First-principles data

Task: estimate the DFT (r2SCAN) result for a Ga atom (bonded to 5 O; to 4 O without the defect; 3.96 Å from the defect) at an O vacancy (charge +2; the missing O was bonded to 1 In, 1 Ga and 1 Zn; nearest metals Zn at 2.0 Å, In at 2.3 Å, Ga at 2.9 Å, Zn at 3.2 Å and Ga at 3.3 Å) in amorphous InGaZnO4 of low density (4.75 g/cm³) (remark: such values missed their lab check; a learned potential made the glass; the sign means little, as η is near 1).
Answer: ⁷¹Ga quadrupole coupling C_Q (eQV_zz/h) -27.5 MHz and quadrupole asymmetry parameter η 0.90